| crystal | symmetry | functional | static dielectric constant for point-charge screening |
|---|---|---|---|
| corundum-type Mg₄Nb₂O₉ | - | DFT (r2SCAN) | 13.0 |
| ZnBe₃Te₄ | I-42m | r²SCAN+rVV10 | 8.8 |
| K₂ZnTe₂ | Ibam | r²SCAN+rVV10 | 7.8 |
| Mg₆SeS₅ | C2/m | DFT (r2SCAN) | 15.3 |
| Rb₂TiO₃ (rubidium metatitanate) | Cmce | r²SCAN+rVV10 | 7.3 |
| Mg2Te3O8 | C2/c | DFT (r2SCAN) | 13.2 |
| Li3PS4 | I-42m | DFT (r2SCAN) | 6.6 |
| chalcopyrite-type BeSiP₂ | - | DFT (r2SCAN) | 9.8 |
| LaB₃O₆ (lanthanum metaborate) | C2/c | DFT (r2SCAN) | 8.9 |
| Ca₃Ga₂P₄ | C2/c | r²SCAN+rVV10 | 17.6 |
| Zn₂Si₂As₃P | C2 | DFT (r2SCAN) | 12.2 |
| InAl₂Sb₃ | Cc | r²SCAN+rVV10 | 12.9 |
| Mg4CdTe5 | P3m1 | r²SCAN+rVV10 | 7.8 |
| CsSnS₃ | P-1 | DFT (r2SCAN) | 8.3 |
| Ba₄In₂Te₂Se₅ | P4/mbm | r²SCAN+rVV10 | 13.5 |
| SrAu2O4 | I41/a | DFT (r2SCAN) | 9.5 |
| Mg₆Se₅S | C2/m | r²SCAN+rVV10 | 16.3 |
| defect chalcopyrite mercury gallium telluride | - | r²SCAN+rVV10 | 13.8 |
| RbLiMoO4 | Cc | DFT (r2SCAN) | 5.3 |
| K₂GeSe₃ | P-1 | r²SCAN+rVV10 | 7.4 |
| YSc₂N₃ | P-3m1 | DFT (r2SCAN) | 59.2 |
| La4Ti3O12 | R-3 | DFT (r2SCAN) | 58.2 |
| La6UO12 | R-3 | DFT (r2SCAN) | 17.5 |
| Zn₃V₂O₈ (zinc orthovanadate) | Cmce | DFT (r2SCAN) | 13.1 |
| Sr₂Ca₂Bi₂S | I4/mmm | r²SCAN+rVV10 | 23.7 |
| Ca3MgTe4 | Cmmm | r²SCAN+rVV10 | 14.5 |
| Li₇VAs₄ | C2/c | DFT (r2SCAN) | 13.1 |
| Be5Te3Se2 | I-4m2 | r²SCAN+rVV10 | 8.1 |
| Ba2LaTaO6 | C2/m | DFT (r2SCAN) | 38.0 |
| cubic cadmium peroxide | - | DFT (r2SCAN) | 9.2 |
| LiBaN | Pnma | DFT (r2SCAN) | 19.8 |
| Mg₃V₂O₈ (magnesium orthovanadate) | Cmce | DFT (r2SCAN) | 8.9 |